{"formula": "Al2GaBP4", "sg": "R3m", "case": "(0001) plane strained biaxially by +2.4%", "xc": "M05-2X", "calculated direct band gap [eV]": 3.768}